Simulation summary

hydroxylated monoclinic ZrO2(-111), with 4.5 bridging OH per nm², carrying the product of O-H* + MoCp2H2 → O-MoH2(C5H5)* + CpH, H2 adsorbed, supercell area of 1.33 nm² by r2SCAN+rVV10 => shortest adsorbate–surface H–Zr distance (H of the adsorbate, Zr of the surface) 2.74 Å, Bader net charge of the adsorbate 0.00 e